the magnesium cadmium zinc sulfide Mg15CdZn16S32 in I-4m2, no. 119 was studied in r2SCANh, where its calculated bandgap energy equals 3.8 eV.
Within r2SCAN meta-GGA, the (20-1) surface of SrZnAl in C2/m is found to have a surface energy γ of 0.6 J/m^2.